Calculated properties

compound, space group, theory, result
MgFeGe2O6, C2/c, Boltzmann equation in r²SCAN+U, "wave-like tunneling fraction of the lattice thermal conductivity at 300 K from the Boltzmann transport equation with r2SCAN+U 4.32 %; mean relative phonon linewidth at 300 K (BTE, r2SCAN+U) 1.36 %"
Na4Ni5O10, P-1, Boltzmann equation in r²SCAN+U, "wave-like tunneling fraction of the lattice thermal conductivity at 300 K from the Boltzmann transport equation with r2SCAN+U 6.02 %; mean relative phonon linewidth at 300 K (BTE, r2SCAN+U) 1.33 %"
orthorhombic O6 Sr1 V2, "Pnma, orthorhombic", Boltzmann equation in r²SCAN+U, "wave-like tunneling fraction of the lattice thermal conductivity at 300 K from the Boltzmann transport equation with r2SCAN+U 12.79 %; r2SCAN+U Boltzmann-transport phonon thermal conductivity anisotropy factor (highest/lowest direction) at T = 300 K 3.76; minimum over directions of the lattice thermal conductivity κl at 300 K from Boltzmann transport using r2SCAN with a Hubbard U correction 1.75 W/m·K; mean relative phonon linewidth at 300 K (BTE, r2SCAN+U) 2.28 %; isotropically averaged lattice contribution to the thermal conductivity at 300 K (DFT+U, r2SCAN functional) 3.54 W/m·K"
triclinic Cu5 Na2 O14 Si4, "P-1, triclinic", Boltzmann equation in r²SCAN+U, wave-like tunneling fraction of the lattice thermal conductivity at 300 K from the Boltzmann transport equation with r2SCAN+U 9.67 %; r2SCAN+U average phonon linewidth-to-frequency ratio at 300 K 2.0 %
tetragonal F6 Li1 Ni1 Rh1, "P42nm, tetragonal", Boltzmann equation in r²SCAN+U, wave-like tunneling fraction of the lattice thermal conductivity at 300 K from the Boltzmann transport equation with r2SCAN+U 4.91 %; r2SCAN+U average phonon linewidth-to-frequency ratio at 300 K 2.4 %
triclinic F4 Ni1 Sn1, "P-1, triclinic", Boltzmann equation in r²SCAN+U, "wave-like tunneling fraction of the lattice thermal conductivity at 300 K from the Boltzmann transport equation with r2SCAN+U 35.50 %; mean relative phonon linewidth at 300 K (BTE, r2SCAN+U) 7.13 %"
monoclinic Mn2 O5 V1, "C2/c, monoclinic", Boltzmann equation in r²SCAN+U, "wave-like tunneling fraction of the lattice thermal conductivity at 300 K from the Boltzmann transport equation with r2SCAN+U 18.46 %; mean relative phonon linewidth at 300 K (BTE, r2SCAN+U) 3.42 %"
LiNbO3-type ZnTiO3, "R3c, rhombohedral", Boltzmann equation in r²SCAN+U, "wave-like tunneling fraction of the lattice thermal conductivity at 300 K from the Boltzmann transport equation with r2SCAN+U 10.93 %; r2SCAN+U Boltzmann-transport phonon thermal conductivity anisotropy factor (highest/lowest direction) at T = 300 K 1.11; minimum over directions of the lattice thermal conductivity κl at 300 K from Boltzmann transport using r2SCAN with a Hubbard U correction 5.37 W/m·K; mean relative phonon linewidth at 300 K (BTE, r2SCAN+U) 3.32 %; r2SCAN+U BTE lattice thermal conductivity κ_lat at 300 K, averaged over x, y and z 5.56 W/m·K"
triclinic As4 Ca3 Cu2 O16, "P1, triclinic", Boltzmann equation in r²SCAN+U, "wave-like tunneling fraction of the lattice thermal conductivity at 300 K from the Boltzmann transport equation with r2SCAN+U 17.84 %; r2SCAN+U Boltzmann-transport phonon thermal conductivity anisotropy factor (highest/lowest direction) at T = 300 K 1.63; minimum over directions of the lattice thermal conductivity κl at 300 K from Boltzmann transport using r2SCAN with a Hubbard U correction 1.50 W/m·K; mean relative phonon linewidth at 300 K (BTE, r2SCAN+U) 2.49 %; r2SCAN+U BTE lattice thermal conductivity κ_lat at 300 K, averaged over x, y and z 1.90 W/m·K"
SrCaCu2O4, P4/mmm, Boltzmann equation in r²SCAN+U, "wave-like tunneling fraction of the lattice thermal conductivity at 300 K from the Boltzmann transport equation with r2SCAN+U 4.81 %; mean relative phonon linewidth at 300 K (BTE, r2SCAN+U) 2.46 %"
monoclinic Mg1 Ni1 O12 P4, "C2/c, monoclinic", Boltzmann equation in r²SCAN+U, "wave-like tunneling fraction of the lattice thermal conductivity at 300 K from the Boltzmann transport equation with r2SCAN+U 17.85 %; mean relative phonon linewidth at 300 K (BTE, r2SCAN+U) 2.36 %"
Ni2GeO4, Fd-3m, Boltzmann equation in r²SCAN+U, "wave-like tunneling fraction of the lattice thermal conductivity at 300 K from the Boltzmann transport equation with r2SCAN+U 1.48 %; mean relative phonon linewidth at 300 K (BTE, r2SCAN+U) 0.93 %"